First-principles data

formula; symmetry; functional; calculated bandgap energy [eV]
Cr2 O7 Sr5; Immm, No. 71; HSE; 2.5